First-principles data

Calculations on a C atom (bonded to O and 2 C; one of 4 alike) of gaseous bis(acetylacetonato)zinc (Zn(acac)2) (isolated gas-phase molecule) with RPBE ΔSCF on r2SCAN+rVV10 geometries (remark: its lab check passed, but lacked some of these elements) yield a binding energy E_b of the carbon 1s level with respect to the vacuum level on a scale anchored to one measured peak of 292.20 eV and a carbon 1s core-electron binding energy shift (ΔCEBE) from C bonded to 4 H in gaseous CH4 of 1.36 eV.
With rev-vdW-DF2, we obtain for CoH(PF3) on the Si-terminated (111) surface of CoSi2 a Bader net charge Q_ads of -0.39 e, a ΔWF on adsorption, 1.12 nm² per adsorbate of 0.16 eV and a highest-frequency harmonic mode of the adsorbate of 1374 cm-1.
Calculations on the etch step (*O)3SiF + HCOOH(g) → (*O)2SiF(OCHO) + *OH (HCOOH breaking the Si-O back bond) on α-cristobalite SiO2(101) slab terminated by 4.9 single Si–OH groups per nm² of surface (periodic slab with a lateral area of 1.63 nm²) with RPBE//r2SCAN+rVV10 (remark: not checked against measurements) yield a binding energy of the reactant to the surface (negative if bound) of -0.18 eV, a product energy relative to the separated reactants of 1.47 eV and a product energy relative to the separated reactants at the best site found of 0.73 eV.
Calculations on the reaction [C4H9O3P]H* + Ru(EtCp)2 → [C4H9O3P]Ru(EtCp)* + EtCpH (Ru(EtCp)2 = bis(ethylcyclopentadienyl)ruthenium) at a full inhibitor layer of butylphosphonic acid (bound by BuPO3H2 + H* → PC4H10O3* + H2; 5.1 per nm²), less one molecule per cell, on H-passivated Si(100)-2×1 with each dimer atom bonded to one H (A = 1.18 nm², P = 10 Pa) with transition-state theory on optB88-vdW//r2SCAN+rVV10 (remark: not checked against measurements; with estimated vibrations) yield an E_a for desorption of the gaseous product (Arrhenius, 250 °C) of 1.12 eV and a log10 of the rate coefficient for desorption of the gaseous product in s⁻¹ at 250 °C of 7.0.
Calculations on an O vacancy near the interface of amorphous SiO2 on amorphous InGaZnO4 (1.6 Å into the amorphous SiO2 from interface 1, total charge +2, reaction: H in the O vacancy + H on a nearby anion → the vacancy + H2) with HISS (remark: one path at one site in one model; an end point may not be fully relaxed; may include a change elsewhere in the stack; more than one step, with one saddle converged; the path dips below its start; not checked against measurements) yield a forward activation energy of 1.16 eV.
With DLPNO-CCSD(T)/CBS//B3LYP-D4 plus ωB97M-V/SMD solvation, we obtain for HCl + Si(OH)2(SiH3)2 → SiCl(OH)2(SiH3) + SiH4 (in water) (pure water as a continuum only, non-dissociated solutes at 1 mol/L) (remark: checked against only a few measurements) a Δ_rG(25 °C) of -119.1 kJ mol⁻¹.
Calculations on the gas-phase dissociative ionization e⁻ + Ru(allyl)Br(CO)3 → Ru(allyl)(CO)3⁺ + Br + 2 e⁻ with PBE0-D3(BJ)//ωB97X-D3(BJ) (remark: not checked against measurements) yield a thermodynamic threshold energy at 0 K of 9.75 eV.
With RPBE//rev-vdW-DF2, we obtain for the surface reaction CH2CH* → C2H2* + H* on the Si-terminated MnP-type RhSi(011) surface (axes b < a < c) an activation energy from the adsorbed reactant of 1.46 eV.